At the HSE06-D3(BJ)//r2SCAN+rVV10 level, the reaction Hf* + 4 F* + 3 C2H6(g) → Hf vacancy + HfF(C2H5)3(g) + 3 HF(g) at a top Hf atom (originally bonded to 5 F and 1 O) on amorphous-phase HfO$_{2}$, θ(F) = 6.7 nm⁻² (lateral cell area of 1.19 nm²) (remark: r2SCAN+rVV10 missed its lab check on which materials etch; one patch of a glass that a learned potential made; the surface is metastable, as it has a lower form) shows a total reaction energy per atom removed of 11.12 eV.

At the PBEsol + Boltzmann transport level, fcc Cu(110) under a thin melt-quenched Ru layer (layer of 30 atoms per nm², mean of 2 samples, 108 Å² surface cell) (remark: the same calculation in r2SCAN missed its lab check; a learned potential made the layer; so thin a layer can crystallize, which makes the result depend on the cell) shows a 1 − p, with p the Fuchs specularity parameter (0 for specular reflection) of 0.820, a resistivity size-effect coefficient per surface, Δρ × t, thick-film limit, average over current directions of 10.75 μΩ cm nm, a dρ/d(1/t) per surface in the thick-film limit, J ∥ [1$\bar{1}$0] of 10.49 μΩ cm nm and a dρ/d(1/t) per surface in the thick-film limit, J ∥ [001] of 11.00 μΩ cm nm.

According to harmonic transition-state theory on rev-vdW-DF2, the reaction Co(CH2CHCH)* → Co* + CH2CHCH* on Al/Co-terminated CoAl(110) (remark: this method missed its lab check on barriers; the program warned about an electronic state) has a log10 k$_{f}$(200 °C) in s⁻¹ of 9.0, a log10 k$_{f}$(300 °C) in s⁻¹ of 9.6, a log10 k$_{f}$(400 °C) in s⁻¹ of 10.1 and a common logarithm of the rate constant of the back reaction in s⁻¹ per site, at 300 °C and unit coverages of 8.9.

At the r2SCAN level, S at the coincidence boundary between Rh (111) and hexagonal wurtzite AlN (000$\bar{1}$) terminated by N (solute occupying an Rh site 2.6 Å from the interface plane, one per 0.75 nm², surface cells matched 4:3, rotated by 30°, AlN strained -0.1% and -0.1%) (remark: not checked against measurements; an idealized interface, with no sites tried inside the AlN) shows a solute segregation energy, referenced to a substitutional site in bulk Rh (negative values favour segregation) of -0.34 eV.

According to RPBE//rev-vdW-DF2, Ir(EtCp)(cod) adsorbed on Ir(111) (cod: 1,5-cyclooctadiene) (remark: the same calculation in rev-vdW-DF2 missed its lab check) has a surface binding energy of the adsorbate, E$_{b}$ (negative if bound) of 0.24 eV and a formation energy referenced to solid Ir and gas-phase CH$_{4}$ and H$_{2}$ of 17.92 eV.

At the ωB97M-V//ωB97X-D3(BJ) level, the reaction HfCl$_{2}$Br$_{2}$(g) + e⁻ → HfCl$_{2}$Br⁻(g) + Br(g) (remark: not checked against measurements) shows a thermochemical reaction threshold ΔE(0 K) of 3.09 eV.

According to ωB97X-D3(BJ), the reactant complex of the gas-phase protolysis NiCp2 + N2H4 → Ni(NH2NH)Cp + CpH (triplet) has an entropy difference ΔS vs. free reactants (298 K, 1 bar) of -114.4 J/(mol K), a net charge of the first reactant fragment from Hirshfeld population analysis of -0.01 e and an α minus β electron population on the first reactant's atoms of 2.00.

At the r2SCAN level, wurtzite-structure AlN containing 16.7 at.% zinc and 16.7 at.% zirconium relative to total cations ((0001)-oriented film at 0% biaxial strain, single Al$_{32}$Zn$_{8}$Zr$_{8}$N$_{48}$ special quasirandom structure) (remark: not checked against measurements) shows a c-axis longitudinal acoustic velocity with piezoelectric stiffening of 8.40 km/s.

According to transition-state theory with Eckart tunneling on r2SCAN-D4//ωB97X-D3(BJ), the gas-phase protolysis Ir(MeCp)(chd) + HI → Ir(chd)I + MeCpH (MeCpH: 1-methylcyclopentadiene, chd: 1,3-cyclohexadiene) (remark: the same calculation in ωB97M-V missed its lab check on rates) has a log10(k$_{∞}$/cm³ molecule⁻¹ s⁻¹) at 100 °C of -23.1, a log10(k$_{∞}$/cm³ molecule⁻¹ s⁻¹) at 200 °C of -21.2, a log10(k$_{∞}$/cm³ molecule⁻¹ s⁻¹) at 300 °C of -19.9 and a log10(k$_{∞}$/cm³ molecule⁻¹ s⁻¹) at 400 °C of -19.0.

At the transition-state theory on rev-vdW-DF2//r2SCAN+rVV10 level, the reaction Hf(NEtMe)4 → C12H31HfN4* + H* (by C-H scission; Hf(NEtMe)4 = tetrakis(ethylmethylamido)hafnium) at a full inhibitor layer of butanal (bound by butanal → C4H7O* + ½ H2; 3.8 per nm²) on bare Ru(0001) (1.57 nm² cell, gas at 10 Pa) (remark: not checked against measurements; an unconfirmed saddle; assumes that the H is carried off; the inhibitors move aside, over an unknown barrier; with estimated vibrations) shows a common logarithm of the net per-site reaction rate in s⁻¹ at 150 °C, competition from other reactions ignored of -13.4, a common logarithm of the net per-site reaction rate in s⁻¹ at 250 °C, competition from other reactions ignored of -12.1 and a common logarithm of the net per-site reaction rate in s⁻¹ at 350 °C, competition from other reactions ignored of -11.3.

According to r2SCAN+rVV10, benzene adsorbed on α-cristobalite SiO2(101) with 4.9 single silanols per nm² (0.61 intact molecules per nm²) has a Bader net charge on the adsorbed molecule or its fragments of 0.04 e and a VL shift upon adsorption of -0.19 eV.

At the RPBE//rev-vdW-DF2 level, surface-bound Al(C$_{2}$H$_{5}$)$_{2}$Cl on aluminum-terminated RuAl(100) (remark: the same calculation in rev-vdW-DF2 missed its lab check) shows a surface binding energy of the adsorbate, E$_{b}$ (negative if bound) of -0.76 eV and a formation energy relative to Al(s), CH$_{4}$(g), HCl(g) and H$_{2}$(g) of 1.38 eV.